Calculations on Ca3YNP2 [Immm] (-0.75% uniaxial strain along [001]) with r2SCAN yield a calculated min. direct gap of 1.195 eV.
With PBEsol, we obtain for MgPb3Se3Te [Pmm2] a ΔH_f of -0.6 eV atom⁻¹.